* WMoIrCu (Pmm2), at 5 GPa: LDA calculated band gap E$_{g}$ 0.00 eV
* Ti$_{6}$RuGa$_{2}$ (#189): GGA-PBEsol calculated band gap E$_{g}$ 0.00 eV
* SrNbS$_{3}$ (#221): HSE calculated band gap E$_{g}$ 0.00 eV
* Ru2PdNi3GeSi2 (Amm2), Amm2 order with 67% unlike pairs: SOGGA calculated band gap E$_{g}$ 0.00 eV